Computed values

With r2SCAN+U, we obtain for Bi<sub>3</sub>O<sub>32</sub>V<sub>16</sub> [P1] a mean net atomic charge of Bi from Bader analysis of 1.57 e, a mean net atomic charge of V from Bader analysis of 2.11 e and a mean net atomic charge of O from Bader analysis of -1.20 e.
Calculations on HfY [P-6m2] with DFT-r2SCAN yield a reflectivity for light of wavelength 450 nm of 57 %, a reflectivity for light of wavelength 550 nm of 59 %, a reflectivity for light of wavelength 633 nm of 53 % and a reflectivity for light of wavelength 650 nm of 53 %.
Calculations on AuC<sub>2</sub>Hf<sub>4</sub>N [R-3m] with DFT-r2SCAN yield a bulk modulus K of 209 GPa.
Calculations on NpO<sub>6</sub>Sr<sub>2</sub>Tl<sub>2</sub> [C2/m] with DFT-r2SCAN yield an electron band mass of 3.50 m_0.
Calculations on LiMn3(HSeO3)6(SeO3)2 [R-3] with r2SCAN+U yield a 2p orbital population per O atom (occupied states) of 4.9 and a band center ε_2p − E<sub>VBM</sub> of occupied O states of -3.35 eV.
With r2SCAN+rVV10, we obtain for BiBr<sub>6</sub>CdK [P-31c] an absolute value of the nuclear quadrupole coupling constant of bismuth of 5.32 MHz, a highest NQR transition frequency for Bi of 0.887 MHz, an EFG tensor eigenvalue V<sub>zz</sub> for Cd of -0.31 ×10²¹ V/m², an electric field gradient asymmetry η at the cadmium nucleus of 0.00, an EFG tensor eigenvalue V<sub>zz</sub> for Br of -19.5 ×10²¹ V/m² and an electric field gradient asymmetry η at the bromine nucleus of 0.67.
Calculations on SrCaMg2Ag4 [R-3m] with DFT-r2SCAN yield a Mg–Ag nearest-neighbor distance of 2.79 Å, a Ca–Ag nearest-neighbor distance of 3.00 Å and a Sr–Ag nearest-neighbor distance of 3.24 Å.
With DFT-r2SCAN, we obtain for S<sub>8</sub>YZr<sub>4</sub> [R-3m] a ratio of absorption cross-section to particle volume for a small sphere suspended in water at wavelengths of 400 to 700 nm of 9.9 μm²/μm³ and a ratio of absorption cross-section to particle volume for a small sphere suspended in water at wavelengths of 700 to 1350 nm of 17 μm²/μm³.
Calculations on CsK<sub>3</sub>Na<sub>2</sub>Sb<sub>2</sub> [P3m1] with r2SCAN+rVV10 yield a DOS effective mass m<sub>d</sub>* of the conduction band of 0.17 m_0, an effective density of states in the conduction band at 300 K of 1.8e+18 cm^-3, a ΔE to next CB of 1.78 eV, a m<sub>h</sub> of 2.6 m_0, a hole density-of-states effective mass of 3.9 m_0 and an effective density of states at the valence band edge at 300 K of 2e+20 cm^-3.
Calculations on La<sub>4</sub>NSbSn [Cmcm] with r2SCAN+rVV10 yield an E<sub>f</sub> of -1.21 eV atom⁻¹.
With DFT-r2SCAN, we obtain for Ce4NpO10 [I4/mmm] an electron band mass of 21.00 m_0.
With r2SCAN shifted to the HSE06 gap with spin–orbit coupling, we obtain for B<sub>2</sub>MgO<sub>7</sub>U [Pbcm] a long-wavelength limit of the optical refractive index n<sub>∞</sub> of 1.72, an electronic part of the relative permittivity (ε<sub>el</sub>) of 2.97, a RI at 589 nm of 1.75, a birefringence Δn at long wavelengths of 0.045, a birefringence (λ = 589 nm) of 0.037 and a constringence of 34.